DFT results

Calculations on KSe$_{3}$Ta in Pm$\bar{3}$m with r2SCAN+rVV10 yield a bulk modulus of 75 GPa.